First-principles data

a-In–Ga–Zn–O with cation ratio In:Ga:Zn = 4:1:1, Ga atom (neighbours O at 1.81, 1.85 and 1.87 Å; nearest metal Zn at 2.67 Å; 1.96 Å from the defect) with the most spin in its sphere at an O vacancy (charge +1; the missing O was bonded to 2 In, 1 Ga and 1 Zn; nearest metals Zn at 1.9 Å, Ga at 2.0 Å, In at 2.5 Å, In at 2.7 Å and Ga at 3.2 Å)
functional: r2SCAN
remark: a learned potential made the glass; the structure isn't a minimum in HSE06; this form is never the stable one in HSE06
site-projected s spin magnetisation (PAW sphere): 0.061 electrons
p-orbital spin population in the atom's PAW sphere: 0.101 electrons
local d spin magnetization in the PAW sphere: 0.008 electrons

a-In–Ga–Zn–O with cation ratio In:Ga:Zn = 2:3:1, In atom (neighbours O at 2.11, 2.12, 2.14, 2.17 and 2.28 Å; nearest metal Ga at 3.11 Å; 4.2 Å from the defect) at an O vacancy with one H 2.3 Å away (charge 0; as H on metal; the missing O was bonded to 2 In and 1 Ga; the metals nearest to the vacant site are Ga at 1.7 Å, In at 1.8 Å, In at 2.5 Å, Ga at 2.9 Å and Zn at 3.1 Å)
functional: r2SCAN
remark: a learned potential made the glass; this form is never the stable one in HSE06
site-projected s spin magnetisation (PAW sphere): 0.002 electrons
p-orbital spin population in the atom's PAW sphere: 0.002 electrons
local d spin magnetization in the PAW sphere: 0.000 electrons

InGaZnO4 with an amorphous structure, O atom (neighbours Zn at 2.02 Å (which has 4 O), In at 2.15 Å (4 O), In at 2.27 Å (6 O), In at 2.32 Å (3 O); 4.35 Å from the defect) at an O vacancy holding one H (charge 0; as H on metal; the missing O was bonded to 3 In and 1 Zn; nearest metals Zn at 1.8 Å, In at 2.2 Å, In at 2.4 Å, In at 2.4 Å and Ga at 3.7 Å)
functional: HSE06 on r²SCAN geometries
remark: a learned potential made the glass; it may ionize in a larger cell; this form is never the stable one in HSE06
site-projected s spin magnetisation (PAW sphere): 0.010 electrons
p-orbital spin population in the atom's PAW sphere: 0.043 electrons

a-Ga-Zn-O (cation ratio Ga:Zn = 2:1), H atom (neighbours Zn at 1.75 Å (which has 4 O); nearest O at 2.53 and 2.64 Å; H at 0.922 Å) at an O vacancy holding two H (charge +1; as H2; the missing O was bonded to 2 Ga and 2 Zn; nearest metals Ga at 2.2 Å, Ga at 2.3 Å, Zn at 2.3 Å, Zn at 2.4 Å and Zn at 3.4 Å)
functional: r2SCAN
remark: a learned potential made the glass; this form is never the stable one in HSE06
site-projected s spin magnetisation (PAW sphere): 0.043 electrons

amorphous Ga-Zn oxide (Ga:Zn = 5:1), Ga atom (neighbours O at 1.83, 1.87, 1.90 and 1.99 Å; nearest metal Ga at 2.92 Å; 2.13 Å from the defect) at an O vacancy (charge +1; the missing O was bonded to 3 Ga; nearest metals Ga at 1.9 Å, Ga at 2.1 Å, Ga at 2.9 Å, Ga at 3.0 Å and Zn at 3.5 Å)
functional: HSE06 on r²SCAN geometries
remark: a learned potential made the glass; this form is never the stable one in HSE06
site-projected s spin magnetisation (PAW sphere): 0.013 electrons
p-orbital spin population in the atom's PAW sphere: 0.021 electrons
local d spin magnetization in the PAW sphere: 0.009 electrons

a-In–Ga–Zn–O with cation ratio In:Ga:Zn = 4:2:3, H atom (neighbours In at 1.89 Å (which has 4 O), In at 1.91 Å (4 O); nearest O at 2.78 and 2.85 Å) at an O vacancy holding one H (charge 0; as H on metal; the missing O was bonded to 3 In; nearest metals In at 2.1 Å, In at 2.2 Å, In at 2.3 Å, Ga at 3.0 Å and Zn at 3.4 Å)
functional: r2SCAN
remark: a learned potential made the glass; it may ionize in a larger cell; this form is never the stable one in HSE06
site-projected s spin magnetisation (PAW sphere): 0.007 electrons

a-Ga-Zn-O (cation ratio Ga:Zn = 1:5), O atom (neighbours Ga at 1.79 Å (which has 4 O), Zn at 1.89 Å (3 O), Zn at 1.97 Å (4 O); 3.08 Å from the defect) at an O vacancy holding one H (charge 0; as H on metal; the missing O was bonded to 4 Zn; nearest metals Zn at 1.9 Å, Zn at 2.0 Å, Zn at 2.1 Å, Zn at 2.4 Å and Zn at 3.6 Å)
functional: r2SCAN
remark: a learned potential made the glass; this form is never the stable one in HSE06
site-projected s spin magnetisation (PAW sphere): 0.005 electrons
p-orbital spin population in the atom's PAW sphere: 0.052 electrons

Ga2O3 with an amorphous structure, H atom (neighbours Ga at 1.56 Å (which has 3 O), Ga at 2.17 Å (5 O); nearest O at 2.47 and 2.60 Å) at an O vacancy holding one H (charge 0; as H on metal; the missing O was bonded to 4 Ga; nearest metals Ga at 1.7 Å, Ga at 2.2 Å, Ga at 2.2 Å, Ga at 2.3 Å and Ga at 3.4 Å)
functional: HSE06 on r²SCAN geometries
remark: a learned potential made the glass; this form is never the stable one in HSE06
site-projected s spin magnetisation (PAW sphere): 0.009 electrons

a-Ga-Zn-O (cation ratio Ga:Zn = 1:2), Zn atom (neighbours O at 1.92, 1.94, 1.99 and 2.05 Å; nearest metal Zn at 2.72 Å; 4.99 Å from the defect) at an O vacancy holding one H (charge 0; as H on metal; the missing O was bonded to 1 Ga and 3 Zn; nearest metals Ga at 1.7 Å, Zn at 2.0 Å, Zn at 2.8 Å, Zn at 3.1 Å and Ga at 3.5 Å)
functional: HSE06 on r²SCAN geometries
remark: a learned potential made the glass; the structure isn't a minimum in HSE06; it may ionize in a larger cell; this form is never the stable one in HSE06
site-projected s spin magnetisation (PAW sphere): 0.004 electrons
p-orbital spin population in the atom's PAW sphere: 0.001 electrons
local d spin magnetization in the PAW sphere: 0.001 electrons

a-In–Ga–Zn–O with cation ratio In:Ga:Zn = 1:4:1, In atom (neighbours O at 2.10, 2.10, 2.12, 2.12 and 2.13 Å; nearest metal Ga at 3.23 Å; 4.43 Å from the defect) at an O vacancy holding one H (charge 0; as H on metal; the missing O was bonded to 3 Ga and 1 Zn; nearest metals Ga at 1.7 Å, Ga at 1.9 Å, Ga at 2.5 Å, Zn at 2.7 Å and Ga at 3.6 Å)
functional: LAK on r²SCAN geometries
remark: a learned potential made the glass; it may ionize in a larger cell; this form is never the stable one in HSE06
site-projected s spin magnetisation (PAW sphere): 0.002 electrons
p-orbital spin population in the atom's PAW sphere: 0.000 electrons
local d spin magnetization in the PAW sphere: 0.000 electrons